First-principles data

Crystal, System, Method, Remark, Result
aqueous oxidation of the Si-Si bond of Si(OH)-Si across the dimer of a nine-atom cage cut from Si(100) and capped with H (a cluster model of silicon) by H2O2, "extra explicit H2O: 3, etchant: 1 mol/L, reaction type: multistep oxidation", ωB97M-V/SMD//B3LYP-D4, "this method missed its lab check; in ωB97M-V/SMD it lies below a neighboring minimum, so is no barrier from that side", "first transition-state free energy with respect to infinitely separated reactants (silicon–oxygen bond formation and hydrogen transfer, 25 °C) 74.0 kJ/mol"
the aqueous cleavage of the Si-Si bond of Si(OH)3-SiH3 (a cluster model of silicon) by water, "4 further explicit waters, in pure water, associative path", DLPNO-CCSD(T)/CBS//B3LYP-D4 plus ωB97M-V/SMD solvation, "this method missed its lab check; in ωB97M-V/SMD it lies below a neighboring minimum, so is no barrier from that side", Gibbs free energy of the first transition state (Si-O bond formation) relative to the separated reactants at 25 °C 58.3 kJ/mol